{"compound": "Mg2Si2PSb2As", "space_group": "C2", "method": "SevenNet-l3i5 (machine-learned potential)", "Voigt–Reuss–Hill shear modulus [GPa]": 17.91, "Hill Young's modulus EH [GPa]": 48.27, "highest zone-center phonon frequency of the computed cell [cm^-1]": 401.2, "enthalpy of mixing ΔH_mix from the C2 end members Mg2Si2PAs3 and Mg2Si2PSb3 [meV per atom]": 24.89, "Poisson's ratio (Voigt–Reuss–Hill average)": 0.348, "longitudinal acoustic velocity (polycrystalline average) [km/s]": 4.634}
{"compound": "FePd3", "space_group": "I4/mmm", "method": "EAM (force field)", "Voigt–Reuss–Hill shear modulus [GPa]": 56.00, "Hill Young's modulus EH [GPa]": 153.6, "stiffness matrix element C11 [GPa]": 240.7, "stiffness matrix element C12 [GPa]": 178.7, "stiffness matrix element C13 [GPa]": 177.8, "stiffness matrix element C33 [GPa]": 237.5}
{"compound": "Ti3V3C5N", "space_group": "P4/mmm", "method": "MACE-MPA-0 (machine-learned potential)", "Voigt–Reuss–Hill shear modulus [GPa]": 189.3, "Hill Young's modulus EH [GPa]": 468.8, "stiffness matrix element C11 [GPa]": 545.7, "stiffness matrix element C12 [GPa]": 230.2, "stiffness matrix element C13 [GPa]": 124.1, "stiffness matrix element C33 [GPa]": 640.3}
{"compound": "Cu4ZnGe2", "space_group": "P4/mmm", "method": "PET-OMat-S (machine-learned potential)", "Voigt–Reuss–Hill shear modulus [GPa]": 28.33, "Hill Young's modulus EH [GPa]": 77.60, "stiffness matrix element C11 [GPa]": 161.9, "stiffness matrix element C12 [GPa]": 46.99, "stiffness matrix element C13 [GPa]": 86.80, "stiffness matrix element C33 [GPa]": 126.2}